Computed values

α-cristobalite SiO2(101) with 4.9 single silanols per nm², reaction O-AlMeCl* + H2O → O-AlCl(OH)* + CH4 (co-reactant's ligand exchange; following O-H* + AlMe2Cl → O-AlMeCl* + CH4; the grafted Al is bonded to one O and one OH of the surface), 1.63 nm² cell
functional: r²SCAN+rVV10
remark: this method missed its lab check on barriers
transition-state energy relative to the adsorbed state: 1.12 eV
E$_{TS}$ relative to separated reactants: 0.00 eV
reverse activation barrier measured from the adsorbed final state: 1.65 eV

Si(100)-(2×1), with one Cl on each dimer atom, etch step (*Ge)SiCl3 → *GeCl + SiCl2(g) (SiCl2 leaving; once the site has reacted with 2 Cl2; Ge in place of two of the site's Si neighbours), 1.18 nm² cell
functional: rev-vdW-DF2//r²SCAN+rVV10
remark: r2SCAN+rVV10 missed its lab check on barriers; includes the strain of a crowded layer
activation energy: 1.08 eV
reverse reaction barrier with the products still adsorbed: 0.32 eV
E$_{a}$,overall (largest rise from any state to a later one, incl. desorption): 1.08 eV

bare β-Si3N4(0001), etch step CF3I(g) → CF2 (on 1 N) + F (on 1 Si) + I (on 1 Si) (CF3I breaking its C-I bond), 1.50 nm² cell
functional: HSE06-D3(BJ)//r²SCAN+rVV10
remark: not checked against measurements; the surface is metastable, as it has a lower form
intrinsic activation barrier (referenced to the adsorbed reactants): 1.74 eV
TS energy relative to isolated reactants: 0.42 eV
reverse barrier: 5.58 eV

H-terminated Si$_{0.5}$Ge$_{0.5}$(001)-(2×1) apart from the reaction site, pseudomorphically strained to Si (−2.0%), reaction Cl* + H* → HCl(g) (recombinative desorption) at the two atoms of one dimer (Si-Cl and Si-H), 2.36 nm² surface cell
functional: rev-vdW-DF2//r²SCAN+rVV10
remark: r2SCAN+rVV10 missed its lab check on barriers; no saddle was found; one random arrangement of the alloy
activation energy: 2.71 eV